Calculated properties

thallium-doped In2O3 (Ia-3) containing 9.5×10²⁰ cm⁻³ of substitutional Tl_In (3.12% of that sublattice), periodic array of neutral dopants, site beside 6 O, at the undoped r2SCAN lattice, site symmetry 2 / r2SCAN (remark: not checked against measurements; another form is close in energy, and other methods may prefer it) / average bond length around Tl: 2.261 Å / minimum nearest-neighbour distance of Tl: 2.192 Å / longest bond distance from Tl to its first coordination shell: 2.299 Å / Tl off-center displacement: 0.02 Å / average distance from the original host atom to its nearest neighbors before substitution: 2.189 Å / average linear lattice strain if the cell were allowed to relax: 0.139 %